{"compound": "O vacancy near the interface of SiO2 on Si0.5Ge0.5(001) strained to Si", "system": "0.9 Å into the Si0.5Ge0.5 from interface 1, total charge 0, reaction: among the atoms of Si-Si + NH3, a step that breaks N-H and forms Si-H", "method": "DFT-HSE06", "remark": "one path at one site in one model; not checked against measurements", "IS energy referenced to the separated reactants, neutral site and gas-phase NH3 [eV]": -0.14, "final-state energy relative to the isolated neutral site and gas-phase NH3 [eV]": -0.51}
{"compound": "a regular Si-Si bond near the interface of SiO2 on Si(001) (model 3)", "system": "1.6 Å into the Si from interface 1, total charge 0, reaction: Si-Si + NH3 → Si-NH2 + H-Si", "method": "DFT-r2SCAN", "remark": "one path at one site in one model; not checked against measurements", "IS energy referenced to the separated reactants, neutral site and gas-phase NH3 [eV]": -0.05, "final-state energy relative to the isolated neutral site and gas-phase NH3 [eV]": 1.03}